Nb (Fm-3m)
functional: r2SCAN meta-GGA
remark: doubtful: it includes the strain energy of another functional's geometry
structural energy difference ΔE relative to the bcc phase: 326.6 meV/atom

Mo (Fm-3m)
functional: r2SCAN meta-GGA
remark: doubtful: it includes the strain energy of another functional's geometry
structural energy difference ΔE relative to the bcc phase: 474.5 meV/atom